| Compound | System | Method | Remark | Result |
|---|---|---|---|---|
| uncovered (111) face of platinum | O atom (bonded to Ru, and to Pt of the surface; one of 3 alike) of intact adsorbed RuO4, coverage 0.94 per nm² | RPBE ΔSCF on r2SCAN+rVV10 geometries | its lab check passed, but had no case like this | BE(O 1s) relative to the Fermi edge with single-line experimental calibration 529.79 eV |
| adsorbate-free Y<sub>2</sub>O<sub>3</sub>(111) in the bixbyite structure | surface O atom (bonded to H and 3 Y; 0.2 Å above the adsorbate-free surface's top heavy atom) beside reacted EtOH (split into C2H5O (on Y) and H (on O)), coverage 0.52 per nm² | PBEsol ΔSCF on r2SCAN+rVV10 geometries | its lab check passed, but had no case like this; other products may be lower | O 1s BE (vs. E<sub>vac</sub> of the adsorbate-free surface, one-point calibration to experiment) 536.53 eV; ΔE<sub>B</sub>(O 1s) relative to the substrate line 2.49 eV |
| uncovered (111) face of aluminum | O atom (in C5O5W; bonded to C; one of 5 alike) of the adsorbed product of the step W(CO)6 → W(CO)5* + CO*, coverage 0.91 per nm² | RPBE ΔSCF on r2SCAN+rVV10 geometries | its lab check passed, but had no case like this; the product may have lower forms | BE(O 1s) relative to the Fermi edge with single-line experimental calibration 532.60 eV |
| O-covered Ir(111) (0.25 ML, fcc sites, 2×2) | surface O atom (bonded to 2 Ir, and to Ti of the adsorbate; 0.3 Å above the adsorbate-free surface's top heavy atom) beside reacted TiBr4 (split into Br3Ti (on Ir and O) and Br (on Ir)), coverage 0.98 per nm² | PBEsol ΔSCF on r2SCAN+rVV10 geometries | its lab check passed, but had no case like this; other products may be lower | BE(O 1s) relative to the Fermi edge with single-line experimental calibration 530.06 eV |
| pristine (10-10)-oriented slab of wurtzite-phase ZnO | surface O atom (bonded to 4 Zn; 0.2 Å below the adsorbate-free surface's top heavy atom) beside the adsorbed product of the step Si2Cl6 → SiCl3* + SiCl3* (SiCl3 = trichlorosilyl), coverage 0.75 per nm² | r2SCAN ΔSCF on r2SCAN+rVV10 geometries | its lab check passed, but had no case like this; the product may have lower forms | O 1s BE (vs. E<sub>vac</sub> of the adsorbate-free surface, one-point calibration to experiment) 534.89 eV; ΔE<sub>B</sub>(O 1s) relative to the substrate line -0.58 eV; O 1s core-level shift excluding final-state screening, relative to the same line of the substrate -0.61 eV; screening component of the substrate-referenced oxygen 1s binding-energy shift 0.03 eV |
| SiO<sub>2</sub>(101) (α-cristobalite, single SiOH: 4.9 nm⁻²) | O atom (in C2H6GaO3; bonded to 2 O) of the adsorbed product of the step O-GaMe2* + O3 → O-GaMe(OOOMe)* (earlier: GaMe3 binds at O-H and loses Me as CH4), coverage 0.61 per nm² | r2SCAN ΔSCF on r2SCAN+rVV10 geometries | its lab check passed, but had no case like this; the product may have lower forms; less sure, as electrons probably drifted into a level that the hole pulls down | O 1s BE (vs. E<sub>vac</sub> of the adsorbate-free surface, one-point calibration to experiment) 540.09 eV; ΔE<sub>B</sub>(O 1s) relative to the substrate line 2.12 eV; screening component of the substrate-referenced oxygen 1s binding-energy shift -0.37 eV |
| bare monoclinic HfO2(-111) | surface O atom (bonded to 3 Hf, and to Ga of the adsorbate; 0.3 Å below the adsorbate-free surface's top heavy atom) beside the adsorbed product of the step GaEt3 → GaEt2* + Et*, coverage 0.76 per nm² | PBEsol ΔSCF on r2SCAN+rVV10 geometries | its lab check passed, but had no case like this; the product may have lower forms | O 1s BE (vs. E<sub>vac</sub> of the adsorbate-free surface, one-point calibration to experiment) 535.63 eV; ΔE<sub>B</sub>(O 1s) relative to the substrate line -0.02 eV |
| hydroxylated anatase TiO2(001), with 4.7 terminal OH per nm² | surface O atom (bonded to 2 H and Ti; donating an H bond to O; 0.1 Å above the adsorbate-free surface's top heavy atom) beside reacted SiH2I2 (split into H2ISi (on O) and I (on Ti)), coverage 0.78 per nm² | HSE06 ΔSCF on r2SCAN+rVV10 geometries | its lab check passed, but had no case like this; the real surface's full reconstruction is left out; other products may be lower | O 1s BE (vs. E<sub>vac</sub> of the adsorbate-free surface, one-point calibration to experiment) 539.03 eV; ΔE<sub>B</sub>(O 1s) relative to the substrate line 3.27 eV |
| bare bixbyite In2O3(111) | surface O atom (bonded to In, and to Ta of the adsorbate; 1.0 Å above the adsorbate-free surface's top heavy atom) beside reacted TaCl5 (split into Cl4Ta (on In and O) and Cl (on In)), coverage 0.56 per nm² | HSE06 ΔSCF on r2SCAN+rVV10 geometries | its lab check passed, but had no case like this; other products may be lower | O 1s BE (vs. E<sub>vac</sub> of the adsorbate-free surface, one-point calibration to experiment) 535.60 eV; ΔE<sub>B</sub>(O 1s) relative to the substrate line 0.70 eV |
| amorphous InGaZnO4 with 6.9 OH per nm² | surface O atom (bonded to 2 Ga and In, and to In of the adsorbate; 2.7 Å below the adsorbate-free surface's top heavy atom) beside the adsorbed product of the step O-InCl2* + H2O → O-InCl(OH)* + HCl (earlier: InCl3 monomer binds at O-H and loses Cl as HCl), coverage 0.86 per nm² | HSE06 ΔSCF on r2SCAN+rVV10 geometries | its lab check passed, but had no case like this; one small patch, and a learned potential made the glass; the surface is metastable, as it has a lower form; the product may have lower forms | O 1s BE (vs. E<sub>vac</sub> of the adsorbate-free surface, one-point calibration to experiment) 535.25 eV; ΔE<sub>B</sub>(O 1s) relative to the substrate line 0.71 eV |
| clean NiSi(010) slab (Miller indices referred to the Pnma cell with b shortest) | O atom (bonded to C, and to Si of the surface) of intact adsorbed Cr(CO)6, coverage 0.89 per nm² | r2SCAN ΔSCF on r2SCAN+rVV10 geometries | its lab check passed, but had no case like this; the thin slab distorts; the surface is metastable, as it has a lower form; at best metastable, as a reacted form is lower | BE(O 1s) relative to the Fermi edge with single-line experimental calibration 531.31 eV |
| bare monoclinic ZrO2(-111) | O atom (bonded to C, and to Zr of the surface; O-C 1.17 Å, O-surface Zr 2.43 Å; one of 2 alike) of intact adsorbed W(CO)6, coverage 0.75 per nm² | r2SCAN ΔSCF on r2SCAN+rVV10 geometries | its lab check passed, but had no case like this | O 1s BE (vs. E<sub>vac</sub> of the adsorbate-free surface, one-point calibration to experiment) 537.91 eV; ΔE<sub>B</sub>(O 1s) relative to the substrate line 2.76 eV; O 1s core-level shift excluding final-state screening, relative to the same line of the substrate 2.13 eV; screening component of the substrate-referenced oxygen 1s binding-energy shift 0.63 eV |